Q: What does r2SCAN meta-GGA give for NiCu8Zn3 (Pm)?
A: The states at the Fermi level is 0.31 per eV per atom.

Q: What does r2SCAN meta-GGA give for Ir3Ti2Ca (P4/mmm)?
A: The states at the Fermi level is 0.49 per eV per atom.

Q: What does r2SCAN meta-GGA give for Al3MgY4 (P4/mmm)?
A: The states at the Fermi level is 0.47 per eV per atom.

Task: estimate the r2SCAN meta-GGA result for Sn4PtPd2 (C2/m).
Answer: states at the Fermi level 0.37 per eV per atom

Q: What does r2SCAN meta-GGA give for Ca3Ag9Al2 (Immm)?
A: The states at the Fermi level is 0.37 per eV per atom.

Task: estimate the r2SCAN meta-GGA result for Ga3ZnY3 (C2/m).
Answer: states at the Fermi level 0.42 per eV per atom

Q: What does r2SCAN meta-GGA give for AuCo3Zr6Hf2 (C222)?
A: The states at the Fermi level is 1.03 per eV per atom.

Task: estimate the r2SCAN meta-GGA result for Hf3CTe (Cmcm).
Answer: states at the Fermi level 0.26 per eV per atom